First-principles data

According to r2SCAN, AuI [Cmme] has a magnetization M of 0.00 μB/atom. At the r2SCAN level, O6SbSr2Y [Fm-3m] shows an electron effective mass of 0.39 m_e. According to HSE06, AlCuSeTe [Pmm2] has a theoretical bandgap of 1.33 eV. According to r²SCAN+rVV10, B3H4N3Si [Cm] has a magnetization M of 0.00 μB/atom.